Relaxed structures from a DFT study of interstitial O near the interface of amorphous HfO2 on amorphous InGa3Zn2O8

They can include metastable forms and reference structures, such as a clean host or a free molecule. Learned potentials proposed many of the starting structures, and made any amorphous part.

A periodic cell (Ga30Hf40In10O161Zn20), relaxed in r2SCAN:
261
Lattice="11 0 0 0 11 0 0 0 25.96" pbc="T T T"
O 6.252 8.398 0.013
Ga 0.863 4.836 0.179
O 0.632 1.333 0.387
Ga 1.8 9.361 0.546
O 4.505 5.735 0.741
O 4.276 10.987 0.667
O 0.482 8.093 0.842
O 10.269 5.83 0.939
O 3.429 8.452 0.912
Zn 4.772 1.886 0.977
In 9.748 2.436 1.096
O 7.698 9.96 1.305
Zn 7.287 0.85 1.7
O 1.825 5.514 1.664
O 7.174 5.856 1.698
Zn 7.073 7.967 1.773
In 9.79 9.804 1.81
O 1.054 10.374 1.94
Ga 1.414 1.297 2.128
O 6.215 2.619 2.136
Zn 5.7 4.573 2.064
Ga 4.497 9.768 2.09
O 3.165 2.033 2.179
Ga 0.505 6.777 2.26
O 9.016 7.777 2.327
O 0.596 3.04 2.383
O 9.34 0.852 2.466
O 8.898 3.725 2.547
Ga 8.89 5.612 2.517
In 3.463 6.763 2.463
Zn 2.63 3.847 2.697
O 5.227 8.076 2.856
O 5.778 0.055 2.977
O 1.708 7.85 3.159
O 4.239 4.902 3.379
O 3.351 10.165 3.486
Zn 7.545 2.877 3.61
O 10.586 5.805 3.553
Zn 4.073 1.015 3.694
Ga 1.507 9.66 3.721
Ga 0.164 4.078 3.884
O 10.312 9.636 3.974
O 1.173 0.762 4.055
O 8.17 6.048 4.278
In 10.087 0.801 4.492
In 9.062 7.946 4.477
Ga 6.755 10.648 4.46
O 1.898 4.279 4.564
Ga 5.451 7.881 4.708
O 7.105 8.882 4.687
O 8.03 0.966 4.939
O 3.47 6.902 4.88
O 10.231 2.975 5.025
O 6.602 3.555 5.093
Ga 3.47 5.05 5.168
O 3.698 1.959 5.268
Ga 7.214 5.188 5.54
O 1.626 9.343 5.59
O 5.893 6.434 5.714
O 5.883 0.231 5.975
In 1.914 1.215 5.994
Ga 2.76 8.04 6.117
Zn 5.067 2.899 6.178
O 4.579 8.694 6.34
O 9.741 7.906 6.443
O 10.813 0.334 6.547
Zn 0.005 9.335 6.663
Ga 7.469 1.095 6.764
Ga 10.461 3.401 6.794
O 4.083 4.53 6.844
Ga 4.747 10.381 7.109
O 1.078 2.646 7.272
O 7.944 5.197 7.261
O 10.544 5.151 7.287
O 3.036 0.013 7.399
Zn 5.658 7.23 7.409
O 6.335 2.318 7.561
O 9.123 2.322 7.589
Ga 9.123 6.621 7.605
O 2.033 7.473 7.709
O 8.335 10.773 7.811
Ga 9.959 0.64 8.228
O 7.407 7.659 8.227
Zn 0.942 5.899 8.25
O 5.785 10.424 8.611
In 7.692 3.604 8.655
O 0.372 9.868 8.662
Ga 4.224 4.661 8.792
Zn 1.863 2.601 8.938
O 4.558 6.657 8.884
Ga 7.441 9.43 8.858
Ga 2.204 10.32 8.897
O 3.822 2.836 9.099
Zn 5.481 1.514 9.172
O 10.206 6.926 9.189
Ga 2.859 7.398 9.443
O 6.037 4.628 9.575
O 2.377 5.486 9.56
O 3.483 9.178 9.577
O 1.989 0.75 9.99
Ga 10.707 8.704 9.998
O 9.945 1.068 10.091
O 7.194 2.033 10.074
O 8.939 9.366 10.132
In 6.342 6.651 10.173
O 8.876 4.167 10.405
O 6.422 8.841 10.487
O 1.336 7.881 10.584
O 1.222 3.142 10.655
Ga 9.587 5.883 10.658
Ga 4.863 9.897 10.706
O 4.858 0.722 10.809
Ga 8.285 0.875 11.006
Zn 0.565 0.395 11.185
In 3.339 2.037 11.207
O 8.175 6.862 11.165
Ga 1.911 4.809 11.377
O 3.676 4.102 11.501
Zn 7.202 3.422 11.564
O 0.015 5.279 11.614
In 10.309 3.029 11.671
Ga 7.955 8.79 11.694
O 5.126 6.727 11.868
O 0.047 9.606 11.862
O 7.672 10.649 12.216
O 4.489 9.411 12.423
O 8.356 2.062 12.477
Ga 4.784 5.097 12.506
Ga 1.12 8.057 12.495
O 0.052 1.353 12.803
O 2.116 6.384 12.794
O 2.81 1.06 12.977
O 6.243 4.111 13.002
O 1.551 3.855 13.135
Zn 5.694 8.103 13.207
O 10.591 7.342 13.372
O 7.607 8.217 13.384
Zn 10.302 10.434 13.444
O 9.651 4.129 13.545
Zn 3.403 10.286 13.641
Hf 0.317 5.464 13.805
Hf 7.388 0.835 14.086
Hf 1.579 2.144 14.09
O 2.096 8.652 14.054
O 4.262 5.277 14.319
O 10.559 3.491 14.536
Zn 8.941 7.434 14.54
O 5.708 2.02 14.703
Hf 3.166 6.968 14.693
O 8.86 10.693 14.731
O 4.911 7.957 14.974
O 0.366 10.597 15.049
Hf 5.607 3.997 15.072
O 1.654 5.687 15.335
O 6.082 10.613 15.268
O 8.428 2.129 15.367
O 3.131 2.607 15.488
O 10.015 5.889 15.523
O 3.213 10.643 15.535
O 7.222 5.042 15.615
O 0.679 1.886 15.923
Hf 9.032 4.088 15.874
Hf 9.948 0.823 16.098
Hf 4.59 0.979 16.116
O 7.941 7.874 16.157
Hf 1.527 9.448 16.165
Hf 6.159 8.866 16.424
O 2.691 7.686 16.597
O 10.954 8.046 16.724
O 10.953 4.05 17.047
Hf 0.634 6.139 17.044
O 5.356 3.948 17.067
Hf 1.879 2.962 17.207
O 10.079 10.373 17.506
O 5.95 1.206 17.61
O 5.46 7.189 17.558
O 8.428 4.265 17.749
Hf 9.118 8.474 17.75
Hf 6.801 5.631 17.809
O 3.492 1.814 17.886
O 9.552 1.828 17.879
O 4.909 9.723 17.9
O 7.468 9.682 17.906
O 2.099 10.094 17.918
O 2.158 4.849 18.006
Hf 3.661 8.088 18.433
O 1.064 1.829 18.694
O 8.214 6.83 18.688
Hf 5.276 2.824 18.819
Hf 10.085 3.63 18.918
O 10.736 5.753 18.894
O 1.649 7.529 19.012
Hf 6.401 10.93 19.212
Hf 10.064 0.414 19.26
Hf 2.667 0.477 19.343
O 6.068 4.758 19.436
O 10.115 8.425 19.554
O 3.831 6.451 19.667
O 6.922 2.091 19.796
Hf 1.775 5.639 19.918
O 4.632 0.93 19.996
O 3.26 9.426 20.099
O 8.351 10.801 20.117
O 0.755 10.783 20.211
O 8.864 4.516 20.278
O 4.163 3.431 20.428
O 0.719 3.922 20.354
Hf 9.448 6.492 20.45
O 9.844 2.076 20.469
Hf 0.945 8.766 20.524
O 6.126 9.728 20.912
O 2.377 1.567 21.17
Hf 4.735 5.316 21.175
Hf 7.617 3.248 21.284
O 0.392 6.782 21.275
O 8.041 7.674 21.324
Hf 0.571 2.268 21.508
O 2.656 5.592 21.744
Hf 8.082 9.62 21.803
Hf 4.367 9.036 21.869
O 10.243 9.45 21.938
Hf 4.217 2.001 22.006
O 6.636 4.894 21.984
O 5.279 7.168 22.016
O 2.275 8.432 22.148
O 6.231 2.132 22.506
O 9.126 5.718 22.505
O 4.251 10.953 22.53
O 8.709 2.78 22.928
O 4.239 3.964 22.898
Hf 7.22 6.672 22.956
O 0.494 3.449 23.116
Hf 1.625 6.756 23.075
O 0.416 0.922 23.226
O 7.133 8.721 23.466
O 8.648 10.752 23.485
Hf 10.645 10.144 23.737
Hf 9.683 4.336 23.836
O 3.179 1.707 24.025
O 0.333 8.203 23.975
O 4.249 8.91 24.02
Hf 7.11 2.205 24.404
O 3.087 6.344 24.412
O 0.297 5.78 24.503
O 5.777 5.957 24.469
Hf 3.929 10.852 24.561
O 6.074 0.314 24.707
Hf 1.275 2.153 24.661
Hf 4.135 4.471 24.781
O 8.42 6.692 24.759
O 8.028 3.966 25.007
O 1.918 10.309 24.954
Hf 7.483 9.935 25.136
O 5.429 3.007 25.402
Hf 4.613 7.446 25.361
Hf 10.18 7.35 25.389
O 10.672 3.484 25.516
O 2.325 3.808 25.471
O 9.594 9.423 25.497
Zn 7.211 5.499 25.797
O 8.217 1.317 25.892

A periodic cell (Ga30Hf40In10O161Zn20), relaxed in r2SCAN:
261
Lattice="11 0 0 0 11 0 0 0 25.96" pbc="T T T"
O 6.252 8.416 0.015
Ga 0.865 4.844 0.177
O 0.641 1.337 0.39
Ga 1.796 9.37 0.552
O 4.505 5.74 0.742
O 4.269 10.989 0.66
O 10.269 5.837 0.935
O 0.466 8.109 0.853
O 3.423 8.456 0.911
Zn 4.775 1.883 0.991
In 9.755 2.442 1.1
O 7.705 9.968 1.304
Zn 7.295 0.854 1.702
O 1.819 5.517 1.665
O 7.166 5.852 1.699
Zn 7.065 7.97 1.774
In 9.791 9.798 1.814
O 1.054 10.379 1.95
Ga 1.409 1.294 2.142
O 6.225 2.618 2.133
Zn 5.697 4.57 2.074
Ga 4.488 9.77 2.089
O 3.161 2.029 2.183
Ga 0.497 6.778 2.264
O 8.999 7.772 2.337
O 0.592 3.038 2.384
O 9.343 0.855 2.466
Ga 8.879 5.62 2.525
In 3.457 6.761 2.465
O 8.901 3.73 2.553
Zn 2.618 3.841 2.7
O 5.216 8.074 2.858
O 5.764 0.053 2.963
O 1.703 7.854 3.153
O 4.226 4.893 3.378
O 3.346 10.158 3.492
Zn 7.553 2.866 3.619
O 10.576 5.806 3.554
Zn 4.052 1.005 3.709
Ga 1.502 9.659 3.736
Ga 0.141 4.073 3.882
O 10.294 9.632 3.972
O 1.164 0.757 4.074
O 8.156 6.046 4.286
In 10.071 0.783 4.502
In 9.043 7.947 4.491
Ga 6.731 10.641 4.451
O 1.875 4.272 4.563
Ga 5.428 7.879 4.716
O 7.082 8.879 4.69
O 8 0.967 4.923
O 3.447 6.89 4.874
O 10.219 2.958 5.021
O 6.586 3.553 5.084
Ga 3.445 5.042 5.164
O 3.663 1.983 5.257
Ga 7.187 5.187 5.539
O 1.598 9.312 5.595
O 5.866 6.43 5.719
O 5.833 0.23 5.949
In 1.886 1.261 6.019
Ga 2.73 8.012 6.123
Zn 5.043 2.905 6.159
O 4.545 8.678 6.343
O 9.703 7.904 6.461
O 10.793 0.32 6.555
Ga 7.415 1.096 6.749
Zn 10.996 9.31 6.691
Ga 10.414 3.395 6.793
O 4.053 4.526 6.843
Ga 4.708 10.373 7.095
O 1.032 2.665 7.309
O 10.488 5.149 7.264
O 7.897 5.191 7.264
O 3.004 0.022 7.392
Zn 5.609 7.202 7.426
O 9.056 2.309 7.548
O 6.274 2.311 7.554
Ga 9.074 6.617 7.619
O 1.995 7.422 7.701
O 8.277 10.741 7.758
Ga 9.884 0.625 8.191
Zn 0.884 5.867 8.247
O 7.361 7.635 8.233
In 7.656 3.6 8.644
O 5.744 10.403 8.596
O 0.369 9.806 8.665
Ga 4.163 4.646 8.78
Ga 7.404 9.414 8.844
O 4.497 6.639 8.905
Ga 2.166 10.341 8.896
Zn 1.721 2.641 9.034
O 3.729 2.846 9.148
Zn 5.433 1.504 9.164
O 10.153 6.894 9.211
Ga 2.793 7.379 9.447
O 5.973 4.61 9.573
O 2.299 5.452 9.572
O 3.419 9.165 9.56
O 1.927 0.774 9.984
O 9.884 0.984 10.018
O 7.159 2.02 10.027
Ga 10.682 8.68 10.017
O 8.904 9.326 10.119
In 6.287 6.626 10.206
O 8.795 4.182 10.427
O 6.372 8.825 10.475
O 1.293 7.816 10.615
O 0.988 3.151 10.722
Ga 9.499 5.881 10.686
Ga 4.81 9.868 10.678
O 4.817 0.689 10.787
Ga 8.287 0.948 10.995
Zn 0.451 0.445 11.136
In 3.306 1.99 11.22
O 8.102 6.873 11.226
Ga 1.729 4.793 11.367
Zn 7.153 3.47 11.467
O 3.412 4.034 11.632
O 10.908 5.342 11.717
Ga 7.898 8.838 11.678
O 5.062 6.631 11.898
O 0.05 9.584 11.871
In 10.205 3.157 12.052
O 7.65 10.715 12.187
O 4.423 9.325 12.377
O 8.309 2.137 12.476
Ga 4.614 5.016 12.515
Ga 1.075 8.017 12.523
O 10.905 1.258 12.805
O 5.975 3.849 12.828
O 2.073 6.326 12.845
O 2.743 0.942 12.924
Zn 5.635 8.036 13.19
O 1.229 3.698 13.315
O 7.51 8.361 13.38
O 10.517 7.381 13.458
Zn 10.335 10.385 13.468
Zn 3.409 10.223 13.628
O 9.687 4.196 13.868
Hf 0.236 5.521 13.912
Hf 7.375 0.801 14.074
Hf 1.459 1.912 14.099
O 2.052 8.61 14.097
O 4.29 5.194 14.388
O 7.213 5.681 14.437
Zn 8.69 7.242 14.422
O 5.699 2.047 14.726
Hf 3.174 6.9 14.712
O 8.898 10.652 14.714
Hf 5.874 4.076 14.936
O 4.897 7.937 14.985
O 0.562 10.894 15.082
O 8.402 2.09 15.342
O 6.111 10.618 15.262
O 1.698 5.624 15.392
O 2.893 2.338 15.524
O 3.322 10.543 15.53
O 0.135 2.36 15.651
O 7.556 5.026 15.716
O 10.171 5.838 15.711
Hf 9.432 3.876 15.901
Hf 9.897 0.802 16.088
Hf 4.606 0.989 16.1
O 7.963 7.829 16.168
Hf 1.576 9.467 16.15
Hf 6.192 8.847 16.406
O 2.696 7.65 16.612
O 0.025 8.1 16.707
O 5.53 3.986 16.973
Hf 0.754 6.222 17.108
Hf 1.863 2.995 17.184
O 0.076 4.093 17.216
O 10.166 10.363 17.486
O 5.97 1.208 17.59
O 5.51 7.183 17.559
O 8.494 4.272 17.698
Hf 9.166 8.473 17.717
O 9.54 1.847 17.862
O 3.549 1.913 17.902
Hf 6.892 5.656 17.86
O 4.981 9.703 17.924
O 7.537 9.71 17.854
O 2.21 10.046 17.901
O 2.287 4.817 18.052
Hf 3.706 8.086 18.433
O 1.085 1.684 18.485
O 8.275 6.863 18.721
Hf 5.325 2.862 18.755
O 10.786 5.776 18.946
Hf 10.059 3.656 18.97
O 1.683 7.506 19.001
Hf 10.112 0.41 19.227
Hf 6.436 10.936 19.189
Hf 2.723 0.478 19.306
O 6.125 4.777 19.444
O 10.165 8.449 19.542
O 3.871 6.473 19.694
O 6.949 2.111 19.771
Hf 1.813 5.612 19.932
O 4.668 0.923 19.978
O 3.286 9.421 20.099
O 8.391 10.808 20.095
O 0.805 10.79 20.186
O 0.774 3.866 20.311
O 8.869 4.551 20.314
O 9.907 2.067 20.445
O 4.25 3.44 20.424
Hf 9.494 6.532 20.476
Hf 0.992 8.774 20.517
O 6.16 9.748 20.905
O 2.4 1.597 21.104
Hf 4.754 5.329 21.196
Hf 7.584 3.273 21.284
O 0.43 6.796 21.291
O 8.071 7.701 21.336
Hf 0.594 2.251 21.53
O 2.676 5.585 21.759
Hf 8.109 9.65 21.796
Hf 4.398 9.049 21.866
O 10.281 9.47 21.934
Hf 4.237 2.006 21.982
O 6.647 4.918 22.008
O 5.306 7.185 22.027
O 2.304 8.443 22.152
O 6.243 2.136 22.501
O 9.153 5.757 22.532
O 4.263 10.965 22.522
O 8.72 2.797 22.897
O 4.253 3.962 22.902
Hf 7.238 6.704 22.97
O 0.513 3.457 23.112
Hf 1.643 6.773 23.083
O 0.445 0.926 23.227
O 7.141 8.751 23.46
O 8.672 10.767 23.483
Hf 10.668 10.148 23.742
Hf 9.699 4.334 23.823
O 3.182 1.711 24.011
O 0.35 8.209 23.981
O 4.261 8.92 24.02
Hf 7.115 2.215 24.407
O 3.1 6.349 24.416
O 0.307 5.786 24.503
O 5.785 5.968 24.475
Hf 3.934 10.86 24.558
O 6.081 0.326 24.706
Hf 1.291 2.161 24.673
Hf 4.148 4.478 24.786
O 8.407 6.734 24.782
O 8.039 3.978 24.99
O 1.918 10.312 24.954
Hf 7.495 9.948 25.135
O 5.438 3.01 25.406
Hf 10.185 7.355 25.389
Hf 4.618 7.455 25.368
O 10.677 3.487 25.512
O 2.334 3.815 25.474
O 9.603 9.432 25.492
Zn 7.22 5.502 25.799
O 8.225 1.328 25.886

A periodic cell (Ga30Hf40In10O161Zn20, charge +1, net moment 1 μB), relaxed in r2SCAN:
261
Lattice="11 0 0 0 11 0 0 0 25.96" pbc="T T T"
O 6.313 8.368 0.009
Ga 0.881 4.834 0.204
O 0.633 1.313 0.362
Ga 1.824 9.337 0.548
O 4.522 5.73 0.735
O 4.285 10.979 0.658
O 0.578 8.007 0.803
O 3.466 8.449 0.911
Zn 4.764 1.88 0.986
O 10.281 5.819 0.954
In 9.726 2.433 1.085
O 7.692 9.945 1.341
Zn 7.278 0.843 1.727
O 1.841 5.49 1.696
O 7.187 5.862 1.715
Zn 7.087 7.959 1.795
In 9.785 9.809 1.835
O 1.034 10.346 1.928
Ga 1.399 1.285 2.113
O 6.212 2.614 2.146
Zn 5.71 4.571 2.079
Ga 4.504 9.766 2.094
O 3.155 2.016 2.177
Ga 0.514 6.761 2.277
O 9.05 7.771 2.339
O 0.584 3.022 2.376
O 9.335 0.855 2.467
Ga 8.9 5.596 2.537
In 3.471 6.758 2.464
O 8.888 3.711 2.555
Zn 2.641 3.828 2.706
O 5.233 8.07 2.863
O 5.771 0.053 2.988
O 1.709 7.85 3.166
O 4.246 4.893 3.385
O 3.345 10.161 3.478
Zn 7.54 2.868 3.63
O 10.593 5.784 3.567
Zn 4.056 1.009 3.702
Ga 1.506 9.662 3.723
Ga 0.169 4.056 3.884
O 1.17 0.753 4.05
O 10.298 9.64 3.995
O 8.175 6.038 4.301
In 10.081 0.799 4.494
In 9.056 7.942 4.492
Ga 6.746 10.647 4.475
O 1.902 4.244 4.574
Ga 5.451 7.876 4.714
O 7.1 8.882 4.697
O 8.018 0.977 4.934
O 3.465 6.889 4.878
O 10.228 2.961 5.028
O 6.61 3.54 5.128
Ga 3.465 5.04 5.171
O 3.694 1.959 5.276
Ga 7.209 5.181 5.564
O 1.615 9.341 5.588
O 5.89 6.431 5.724
O 5.876 0.24 5.987
In 1.896 1.25 5.998
Ga 2.741 8.031 6.101
Zn 5.054 2.904 6.194
O 4.56 8.692 6.337
O 10.8 0.342 6.548
O 9.712 7.913 6.469
Zn 10.994 9.336 6.651
Ga 7.464 1.128 6.759
Ga 10.426 3.394 6.796
O 4.075 4.537 6.858
Ga 4.718 10.386 7.093
O 1.051 2.665 7.293
O 7.909 5.189 7.301
O 10.504 5.151 7.266
O 3.015 0.027 7.395
Zn 5.604 7.213 7.416
O 6.312 2.32 7.593
O 9.085 2.321 7.598
Ga 9.099 6.609 7.614
O 2.001 7.459 7.686
O 8.302 10.776 7.798
Ga 9.937 0.621 8.224
Zn 0.913 5.881 8.214
O 7.364 7.645 8.242
O 5.745 10.401 8.615
In 7.678 3.605 8.713
O 0.351 9.867 8.652
Ga 4.188 4.663 8.808
Ga 7.419 9.429 8.832
O 4.523 6.658 8.915
Ga 2.174 10.346 8.893
Zn 1.769 2.623 8.99
O 3.779 2.832 9.098
Zn 5.478 1.498 9.163
O 10.155 6.901 9.212
Ga 2.808 7.397 9.419
O 2.319 5.481 9.537
O 6.002 4.624 9.605
O 3.435 9.176 9.568
O 1.962 0.768 9.996
Ga 10.68 8.701 9.979
O 9.929 1.044 10.074
O 7.159 2.032 10.112
O 8.917 9.37 10.102
In 6.354 6.649 10.154
O 8.788 4.178 10.523
O 6.408 8.837 10.489
O 1.295 7.876 10.57
Ga 4.845 9.882 10.646
O 1.164 3.146 10.726
Ga 9.544 5.882 10.702
O 4.84 0.703 10.775
Ga 8.304 0.906 11.002
Zn 0.519 0.438 11.182
In 3.356 2.079 11.16
O 8.161 6.905 11.233
Ga 1.857 4.839 11.369
O 3.604 4.157 11.471
Zn 7.156 3.415 11.65
O 10.974 5.283 11.654
Ga 7.951 8.829 11.664
In 10.306 3.09 11.927
O 5.241 6.648 11.914
O 0.016 9.623 11.852
O 7.673 10.675 12.212
O 4.489 9.383 12.388
O 8.385 2.074 12.505
Ga 4.79 5.029 12.516
Ga 1.075 8.071 12.474
O 2.087 6.398 12.758
O 2.954 1.089 12.932
O 0.109 1.318 12.883
O 5.92 3.695 13.051
O 1.494 3.816 13.239
Zn 5.685 8.077 13.168
O 10.528 7.361 13.34
O 7.586 8.322 13.405
Zn 10.305 10.414 13.468
Zn 3.401 10.288 13.588
O 9.964 3.998 13.821
Hf 0.301 5.506 13.824
O 2.077 8.672 14.019
Hf 7.391 0.855 14.084
Hf 1.701 2.083 14.079
O 4.212 5.298 14.269
O 7.726 5.423 14.367
Zn 8.848 7.298 14.493
Hf 3.146 6.972 14.648
O 8.839 10.716 14.735
O 5.666 1.793 14.898
O 4.926 7.908 14.941
Hf 5.068 3.687 15.14
O 0.297 10.564 15.112
O 6.173 10.433 15.246
O 8.486 2.162 15.311
O 1.671 5.708 15.316
O 3.061 10.8 15.422
O 3.148 2.898 15.46
O 6.914 4.963 15.483
O 10.092 5.931 15.549
Hf 8.938 4.175 15.607
O 0.659 1.955 15.812
Hf 9.944 0.853 16.09
O 7.995 7.766 16.204
Hf 1.52 9.443 16.157
Hf 4.744 0.513 16.305
Hf 6.209 8.711 16.39
O 2.681 7.688 16.567
O 10.959 8.084 16.771
O 10.953 4.051 16.945
Hf 0.639 6.162 17.023
O 5.41 3.963 17.087
Hf 1.854 2.979 17.185
O 4.772 9.763 17.519
O 9.981 10.406 17.538
O 8.407 4.372 17.563
O 5.444 7.192 17.606
O 6.059 1.167 17.707
O 3.521 1.793 17.843
Hf 9.115 8.489 17.801
O 9.54 1.864 17.867
Hf 6.795 5.638 17.913
O 2.116 10.1 17.899
O 2.148 4.84 17.989
O 7.378 9.602 17.992
Hf 3.63 8.094 18.413
O 1.056 1.774 18.627
Hf 5.289 2.792 18.826
Hf 10.023 3.679 18.806
O 10.718 5.776 18.844
O 8.175 6.857 18.758
O 1.658 7.55 19.017
Hf 6.558 0.003 19.344
Hf 2.695 0.486 19.338
Hf 10.152 0.485 19.251
O 6.054 4.752 19.474
O 10.11 8.409 19.585
O 3.816 6.435 19.657
O 6.965 2.109 19.846
Hf 1.776 5.648 19.905
O 4.677 0.927 19.994
O 3.416 9.436 20.031
O 8.787 4.523 20.15
O 0.81 10.758 20.189
O 8.458 10.824 20.167
O 0.697 3.937 20.273
O 4.182 3.417 20.429
Hf 9.452 6.46 20.443
O 9.854 2.128 20.468
Hf 0.91 8.757 20.55
O 6.215 9.768 20.988
O 2.372 1.614 21.133
Hf 4.723 5.307 21.188
Hf 7.671 3.269 21.333
O 0.397 6.762 21.276
O 8.103 7.67 21.364
Hf 0.572 2.353 21.515
O 2.648 5.563 21.736
Hf 4.407 9.037 21.856
Hf 8.171 9.611 21.859
Hf 4.22 2.004 22.017
O 6.627 4.882 21.998
O 5.318 7.169 22.002
O 10.319 9.459 21.97
O 2.316 8.413 22.098
O 9.118 5.602 22.41
O 6.239 2.136 22.512
O 4.226 10.951 22.513
O 4.239 3.966 22.905
Hf 7.249 6.644 22.943
O 8.709 2.795 22.997
O 0.479 3.497 23.128
Hf 1.65 6.746 23.076
O 0.445 0.943 23.216
O 7.256 8.679 23.524
O 8.716 10.747 23.526
Hf 10.719 10.157 23.782
Hf 9.644 4.393 23.921
O 3.179 1.703 24.022
O 0.355 8.189 23.97
O 4.296 8.908 24.009
Hf 7.106 2.179 24.42
O 3.128 6.351 24.393
O 0.335 5.779 24.518
O 5.817 5.951 24.474
Hf 3.932 10.847 24.551
O 6.075 0.284 24.677
Hf 1.273 2.18 24.654
O 8.541 6.467 24.689
Hf 4.151 4.471 24.796
O 1.916 10.269 24.939
O 8.04 3.884 25.13
Hf 7.516 9.954 25.169
O 5.423 2.985 25.404
Hf 10.215 7.344 25.4
Hf 4.654 7.447 25.36
O 10.69 3.484 25.534
O 2.343 3.815 25.48
O 9.629 9.392 25.538
Zn 7.215 5.467 25.82
O 8.201 1.233 25.897
